Computed values

We ran r2SCAN shifted to the HSE06 gap on Y2PdO4 (#61) and found that its refractive index extrapolated to infinite wavelength is 2.31, its ε_∞ is 5.35, its RI at 589 nm is 2.55, its double refraction at long wavelengths is 0.447, its birefringence (λ = 589 nm) is 0.732 and its direct absorption edge (α = 1 μm⁻¹) is 2.64 eV.
We ran r2SCAN shifted to the HSE06 gap on CsAs3O8 (C2/c) and found that its refractive index extrapolated to infinite wavelength is 1.74, its ε_∞ is 3.03, its RI at 589 nm is 1.76, its double refraction at long wavelengths is 0.035, its birefringence (λ = 589 nm) is 0.035 and its Abbe number is 49.
We ran r2SCAN shifted to the HSE06 gap on Cu2InRuO6 (#2) and found that its refractive index extrapolated to infinite wavelength is 2.71, its ε_∞ is 7.34, its RI at 589 nm is 3.15, its double refraction at long wavelengths is 0.204, its birefringence (λ = 589 nm) is 0.363 and its direct absorption edge (α = 1 μm⁻¹) is 2.25 eV.
When EuLu2F8 (#12) is calculated with r2SCAN shifted to the HSE06 gap, the refractive index extrapolated to infinite wavelength is 1.58, the ε_∞ is 2.50, the RI at 589 nm is 1.59, the double refraction at long wavelengths is 0.017, the birefringence (λ = 589 nm) is 0.017 and the Abbe number is 68.
We ran r2SCAN shifted to the HSE06 gap on Ru(Se2O5)(SeO4) (#9) and found that its refractive index extrapolated to infinite wavelength is 2.03, its ε_∞ is 4.13, its RI at 589 nm is 2.16, its double refraction at long wavelengths is 0.132, its birefringence (λ = 589 nm) is 0.179 and its direct absorption edge (α = 1 μm⁻¹) is 2.21 eV.
When RbPoO2(OH) (P-1) is calculated with r2SCAN shifted to the HSE06 gap with spin–orbit coupling, the refractive index extrapolated to infinite wavelength is 1.90, the ε_∞ is 3.60, the RI at 589 nm is 1.95, the double refraction at long wavelengths is 0.145, the birefringence (λ = 589 nm) is 0.172 and the Abbe number is 22.
When ZrO2 (#62) is calculated with r2SCAN shifted to the HSE06 gap, the refractive index extrapolated to infinite wavelength is 2.02, the ε_∞ is 4.07, the RI at 589 nm is 2.06, the double refraction at long wavelengths is 0.152, the birefringence (λ = 589 nm) is 0.159 and the Abbe number is 37. In the lab, ZrO2 (baddeleyite, P21/c) shows a size of the birefringence of 0.07 (single crystal, at 589 nm). In the lab, ZrO2 (phase not stated) shows a refractive index of 2.13 and an electronic permittivity of 4.8 (refractive index squared).
We ran r2SCAN+rVV10 shifted to the HSE06 gap on FrMg4Sb3 (#123) and found that its refractive index extrapolated to infinite wavelength is 2.88, its ε_∞ is 8.27, its RI at 589 nm is 3.35, its double refraction at long wavelengths is 0.007, its birefringence (λ = 589 nm) is 0.012 and its direct absorption edge (α = 1 μm⁻¹) is 2.37 eV.
When CaN (#12) is calculated with r2SCAN shifted to the HSE06 gap, the refractive index extrapolated to infinite wavelength is 2.59, the ε_∞ is 6.70, the RI at 589 nm is 2.05, the double refraction at long wavelengths is 0.303, the birefringence (λ = 589 nm) is 0.749 and the direct absorption edge (α = 1 μm⁻¹) is 1.28 eV.
When CaBi4Si3O13 (#173) is calculated with r2SCAN shifted to the HSE06 gap, the refractive index extrapolated to infinite wavelength is 2.05, the ε_∞ is 4.19, the RI at 589 nm is 2.10, the double refraction at long wavelengths is 0.030, the birefringence (λ = 589 nm) is 0.037 and the Abbe number is 29.
We ran r2SCAN+U shifted to the HSE06 gap on NiSnF4 (#15) and found that its refractive index extrapolated to infinite wavelength is 1.67, its ε_∞ is 2.79, its RI at 589 nm is 1.70, its double refraction at long wavelengths is 0.022, its birefringence (λ = 589 nm) is 0.026 and its Abbe number is 29.
We ran r2SCAN+U shifted to the HSE06 gap on RbLiUCl5 (#15) and found that its refractive index extrapolated to infinite wavelength is 1.65, its ε_∞ is 2.73, its RI at 589 nm is 1.69, its double refraction at long wavelengths is 0.007, its birefringence (λ = 589 nm) is 0.012 and its Abbe number is 17.
We ran r2SCAN+rVV10 shifted to the HSE06 gap on CsHg2InBr4 (P1) and found that its refractive index extrapolated to infinite wavelength is 2.04, its ε_∞ is 4.16, its RI at 589 nm is 2.14, its double refraction at long wavelengths is 0.084, its birefringence (λ = 589 nm) is 0.129 and its Abbe number is 12.
When LaAlMoO6 (#149) is calculated with r2SCAN shifted to the HSE06 gap, the refractive index extrapolated to infinite wavelength is 2.15, the ε_∞ is 4.61, the RI at 589 nm is 2.23, the double refraction at long wavelengths is 0.019, the birefringence (λ = 589 nm) is 0.016 and the Abbe number is 19.
When EuThSi2O7 (#5) is calculated with r2SCAN shifted to the HSE06 gap, the refractive index extrapolated to infinite wavelength is 1.76, the ε_∞ is 3.11, the RI at 589 nm is 1.81, the double refraction at long wavelengths is 0.077, the birefringence (λ = 589 nm) is 0.100 and the direct absorption edge (α = 1 μm⁻¹) is 3.09 eV.
We ran r2SCAN+rVV10 shifted to the HSE06 gap on Cs3NaU3S8 (R-3m) and found that its refractive index extrapolated to infinite wavelength is 2.24, its ε_∞ is 5.04, its RI at 589 nm is 2.60, its double refraction at long wavelengths is 0.352, its birefringence (λ = 589 nm) is 0.771 and its direct absorption edge (α = 1 μm⁻¹) is 2.39 eV.
We ran r2SCAN shifted to the HSE06 gap on SrCuScS3 (#11) and found that its refractive index extrapolated to infinite wavelength is 2.49, its ε_∞ is 6.19, its RI at 589 nm is 2.70, its double refraction at long wavelengths is 0.172, its birefringence (λ = 589 nm) is 0.293 and its direct absorption edge (α = 1 μm⁻¹) is 2.34 eV.
We ran r2SCAN+rVV10 shifted to the HSE06 gap on Rb2LiAlSb2 (#72) and found that its refractive index extrapolated to infinite wavelength is 2.70, its ε_∞ is 7.29, its RI at 589 nm is 3.35, its double refraction at long wavelengths is 0.192, its birefringence (λ = 589 nm) is 0.423 and its direct absorption edge (α = 1 μm⁻¹) is 2.11 eV.
We ran r2SCAN shifted to the HSE06 gap on Ba3Nb6Si4O26 (#189) and found that its refractive index extrapolated to infinite wavelength is 2.00, its ε_∞ is 4.02, its RI at 589 nm is 2.07, its double refraction at long wavelengths is 0.118, its birefringence (λ = 589 nm) is 0.142 and its Abbe number is 22.
We ran r2SCAN+rVV10 shifted to the HSE06 gap on C14H18O3 (#4) and found that its refractive index extrapolated to infinite wavelength is 1.69, its ε_∞ is 2.85, its RI at 589 nm is 1.72, its double refraction at long wavelengths is 0.190, its birefringence (λ = 589 nm) is 0.215 and its Abbe number is 32.
When C6H16Ag2Cl4N2 (#14) is calculated with r2SCAN+rVV10 shifted to the HSE06 gap, the refractive index extrapolated to infinite wavelength is 1.72, the ε_∞ is 2.97, the RI at 589 nm is 1.75, the double refraction at long wavelengths is 0.034, the birefringence (λ = 589 nm) is 0.037 and the Abbe number is 40.
When Rb2K5O2Br3 (I4/mmm) is calculated with r2SCAN+rVV10 shifted to the HSE06 gap, the refractive index extrapolated to infinite wavelength is 1.63, the ε_∞ is 2.67, the RI at 589 nm is 1.70, the double refraction at long wavelengths is 0.034, the birefringence (λ = 589 nm) is 0.038 and the direct absorption edge (α = 1 μm⁻¹) is 2.34 eV.
When zircon-type ScPO4 (I41/amd) is calculated with r2SCAN shifted to the HSE06 gap, the refractive index extrapolated to infinite wavelength is 1.81, the ε_∞ is 3.26, the RI at 589 nm is 1.83, the double refraction at long wavelengths is 0.097, the birefringence (λ = 589 nm) is 0.101 and the Abbe number is 56.
We ran r2SCAN shifted to the HSE06 gap on Li5NpO6 (#12) and found that its refractive index extrapolated to infinite wavelength is 2.05, its ε_∞ is 4.21, its RI at 589 nm is 2.13, its double refraction at long wavelengths is 0.026, its birefringence (λ = 589 nm) is 0.030 and its Abbe number is 17.
We ran r2SCAN+rVV10 shifted to the HSE06 gap on CsScP2Se2S5 (#5) and found that its refractive index extrapolated to infinite wavelength is 2.26, its ε_∞ is 5.12, its RI at 589 nm is 2.39, its double refraction at long wavelengths is 0.114, its birefringence (λ = 589 nm) is 0.158 and its direct absorption edge (α = 1 μm⁻¹) is 2.98 eV.
We ran r2SCAN+rVV10 shifted to the HSE06 gap on Al(OH)2At·2H2O (C2/c) and found that its refractive index extrapolated to infinite wavelength is 1.72, its ε_∞ is 2.97, its RI at 589 nm is 1.76, its double refraction at long wavelengths is 0.061, its birefringence (λ = 589 nm) is 0.064 and its Abbe number is 29.
When Tb5O4(SeO3)2Cl3 (#12) is calculated with r2SCAN shifted to the HSE06 gap, the refractive index extrapolated to infinite wavelength is 1.90, the ε_∞ is 3.59, the RI at 589 nm is 1.93, the double refraction at long wavelengths is 0.100, the birefringence (λ = 589 nm) is 0.107 and the Abbe number is 43.
When K3AgMn2Br8 (#164) is calculated with r2SCAN+U+rVV10 shifted to the HSE06 gap, the refractive index extrapolated to infinite wavelength is 1.76, the ε_∞ is 3.10, the RI at 589 nm is 1.80, the double refraction at long wavelengths is 0.038, the birefringence (λ = 589 nm) is 0.039 and the Abbe number is 26.
We ran r2SCAN+rVV10 shifted to the HSE06 gap on C10H18N2O8Zn (#14) and found that its refractive index extrapolated to infinite wavelength is 1.64, its ε_∞ is 2.70, its RI at 589 nm is 1.67, its double refraction at long wavelengths is 0.176, its birefringence (λ = 589 nm) is 0.198 and its Abbe number is 28.
We ran r2SCAN+U shifted to the HSE06 gap on LiFe(SeO3)2 (I-42d) and found that its refractive index extrapolated to infinite wavelength is 1.86, its ε_∞ is 3.46, its RI at 589 nm is 1.92, its double refraction at long wavelengths is 0.060, its birefringence (λ = 589 nm) is 0.064 and its Abbe number is 21.
We ran r2SCAN shifted to the HSE06 gap on Ca2Cu(Te2O4F2)(TeO3)2 (#2) and found that its refractive index extrapolated to infinite wavelength is 1.78, its ε_∞ is 3.18, its RI at 589 nm is 1.81, its double refraction at long wavelengths is 0.112, its birefringence (λ = 589 nm) is 0.123 and its Abbe number is 40.
We ran r2SCAN shifted to the HSE06 gap on NaCl-type TmN (remark: 4f levels left out) and found that its refractive index extrapolated to infinite wavelength is 2.88, its ε_∞ is 8.28, its RI at 589 nm is 3.09, its direct absorption edge (α = 1 μm⁻¹) is 1.56 eV, its theoretical blueshift of the absorption onset from the bandgap is 0.56 eV and its direct absorption edge (α = 10 μm⁻¹) is 1.69 eV.